{"compound": "Ba₅Zr₂P₃", "space_group": "Imma", "method": "r2SCAN meta-GGA", "density [g/cm³]": 4.15, "energy above competing phases [meV/atom]": 198, "cohesive energy [eV/atom]": 3.96, "states at Fermi level [per eV per atom]": 0.74}
{"compound": "ScFe₄Be₈", "space_group": "I4/mmm", "method": "r2SCAN meta-GGA", "density [g/cm³]": 4.38, "energy above competing phases [meV/atom]": 60, "cohesive energy [eV/atom]": 4.24, "states at Fermi level [per eV per atom]": 0.40}
{"compound": "TiWB₂", "space_group": "I4₁md", "method": "r2SCAN meta-GGA", "density [g/cm³]": 10.27, "cohesive energy [eV/atom]": 7.07, "states at Fermi level [per eV per atom]": 0.21}
{"compound": "LiCoMnO₄", "space_group": "P4₁22", "method": "r2SCAN+U", "density [g/cm³]": 4.73, "energy above competing phases [meV/atom]": -35}
{"compound": "YTiN₂", "space_group": "P4/nmm", "method": "r2SCAN meta-GGA", "density [g/cm³]": 5.19, "energy above competing phases [meV/atom]": 310, "cohesive energy [eV/atom]": 6.24, "states at Fermi level [per eV per atom]": 0.54}
{"compound": "CrZn₃P₄", "space_group": "I4̄2m", "method": "r2SCAN+rVV10", "density [g/cm³]": 4.02, "energy above competing phases [meV/atom]": 324, "cohesive energy [eV/atom]": 2.90, "states at Fermi level [per eV per atom]": 0.35}
{"compound": "Ta₃W", "space_group": "P4/mmm", "method": "r2SCAN meta-GGA", "density [g/cm³]": 17.29, "energy above competing phases [meV/atom]": 8, "cohesive energy [eV/atom]": 8.01, "states at Fermi level [per eV per atom]": 0.96}
{"compound": "NbBO₄", "space_group": "I4₁/a", "method": "r2SCAN meta-GGA", "density [g/cm³]": 5.68, "cohesive energy [eV/atom]": 6.60, "observed": "NbBO4 (zircon type, I41/amd): density = 5.27 g/cm³ (X-ray density)"}
{"compound": "LaRhB", "space_group": "R3m", "method": "r2SCAN meta-GGA", "density [g/cm³]": 7.74, "energy above competing phases [meV/atom]": 295, "cohesive energy [eV/atom]": 5.64, "states at Fermi level [per eV per atom]": 0.70}
{"compound": "KZnP", "space_group": "P6₃/mmc", "method": "r2SCAN+rVV10", "density [g/cm³]": 3.16, "energy above competing phases [meV/atom]": -103, "cohesive energy [eV/atom]": 2.64}
{"compound": "Mn2TaAl", "space_group": "Fm-3m", "method": "DFT (PBEsol)", "density [g/cm³]": 10.14, "energy above competing phases [meV/atom]": -10, "states at Fermi level [per eV per atom]": 0.75}
{"compound": "RbLiFe₂O₄", "space_group": "R3", "method": "r2SCAN+U", "density [g/cm³]": 3.58, "energy above competing phases [meV/atom]": 37}
{"compound": "Mg3FeInN4", "space_group": "P21/c", "method": "r2SCAN meta-GGA", "density [g/cm³]": 4.56, "energy above competing phases [meV/atom]": 23, "cohesive energy [eV/atom]": 4.04}
{"compound": "Li8LuScTi4Te13", "space_group": "P3m1", "method": "DFT (PBEsol)", "density [g/cm³]": 5.60, "energy above competing phases [meV/atom]": 66, "states at Fermi level [per eV per atom]": 0.26}
{"compound": "Ba₂SnGeO₆", "space_group": "P3̄m1", "method": "r2SCAN meta-GGA", "density [g/cm³]": 6.04, "energy above competing phases [meV/atom]": 165, "cohesive energy [eV/atom]": 5.14}
{"compound": "LaMnHfO₅", "space_group": "P2₁", "method": "r2SCAN+U", "density [g/cm³]": 7.07, "energy above competing phases [meV/atom]": 65}
{"compound": "Fe₄S₃", "space_group": "P1̄", "method": "r2SCAN+rVV10", "density [g/cm³]": 4.38, "energy above competing phases [meV/atom]": 93, "cohesive energy [eV/atom]": 4.50, "states at Fermi level [per eV per atom]": 0.13}
{"compound": "NaCu2Se2", "space_group": "Amm2", "method": "r2SCAN+rVV10", "density [g/cm³]": 5.23, "cohesive energy [eV/atom]": 3.50, "states at Fermi level [per eV per atom]": 0.401}
{"compound": "CsCuTe₄", "space_group": "P2₁2₁2₁", "method": "r2SCAN+rVV10", "density [g/cm³]": 5.61, "energy above competing phases [meV/atom]": 2, "cohesive energy [eV/atom]": 2.91}
{"compound": "NiGa₂Sb₃", "space_group": "P2₁", "method": "r2SCAN+rVV10", "density [g/cm³]": 7.09, "energy above competing phases [meV/atom]": 159, "cohesive energy [eV/atom]": 3.30, "states at Fermi level [per eV per atom]": 0.37}
{"compound": "Sr₄ScO₅", "space_group": "P3̄m1", "method": "r2SCAN meta-GGA", "density [g/cm³]": 4.46, "energy above competing phases [meV/atom]": 73, "cohesive energy [eV/atom]": 5.53, "states at Fermi level [per eV per atom]": 0.06}
{"compound": "Gd₂NbO₅", "space_group": "P4mm", "method": "r2SCAN meta-GGA", "density [g/cm³]": 6.08, "energy above competing phases [meV/atom]": 183, "cohesive energy [eV/atom]": 6.85, "states at Fermi level [per eV per atom]": 0.05}
{"compound": "Fe₃Ni₂CuSi₁₂", "space_group": "P4/mmm", "method": "r2SCAN meta-GGA", "density [g/cm³]": 4.90, "energy above competing phases [meV/atom]": 50, "cohesive energy [eV/atom]": 4.84, "states at Fermi level [per eV per atom]": 0.30}
{"compound": "SrCaSi₂F₁₂", "space_group": "R3̄m", "method": "r2SCAN meta-GGA", "density [g/cm³]": 3.82, "energy above competing phases [meV/atom]": 21, "cohesive energy [eV/atom]": 5.22}
{"compound": "Sc₂Te", "space_group": "P6₃/mmc", "method": "r2SCAN+rVV10", "density [g/cm³]": 4.65, "energy above competing phases [meV/atom]": 240, "cohesive energy [eV/atom]": 4.35, "states at Fermi level [per eV per atom]": 0.55}
{"compound": "BaSrTiF₆", "space_group": "Pbcn", "method": "r2SCAN+U", "density [g/cm³]": 4.31, "energy above competing phases [meV/atom]": 70}
{"compound": "InMoO₃", "space_group": "Pc", "method": "r2SCAN meta-GGA", "density [g/cm³]": 6.16, "energy above competing phases [meV/atom]": 35, "cohesive energy [eV/atom]": 5.16, "states at Fermi level [per eV per atom]": 0.10}
{"compound": "YBi2SbTe6", "space_group": "C2/m", "method": "r2SCAN+rVV10", "density [g/cm³]": 6.70, "energy above competing phases [meV/atom]": 9, "cohesive energy [eV/atom]": 3.31}
{"compound": "CuSiO₃", "space_group": "Pmma", "method": "r2SCAN meta-GGA", "density [g/cm³]": 3.98, "energy above competing phases [meV/atom]": 56, "cohesive energy [eV/atom]": 5.48}
{"compound": "Y₂Cr₂C₃", "space_group": "C2/m", "method": "r2SCAN meta-GGA", "density [g/cm³]": 5.44, "energy above competing phases [meV/atom]": 27, "cohesive energy [eV/atom]": 5.76, "states at Fermi level [per eV per atom]": 0.33}
{"compound": "KNaVMoO₆", "space_group": "P4/nmm", "method": "r2SCAN meta-GGA", "density [g/cm³]": 4.44, "energy above competing phases [meV/atom]": 67, "cohesive energy [eV/atom]": 5.24}
{"compound": "Ca₂MgS₃", "space_group": "Pnma", "method": "r2SCAN meta-GGA", "density [g/cm³]": 2.42, "energy above competing phases [meV/atom]": 170, "cohesive energy [eV/atom]": 4.48}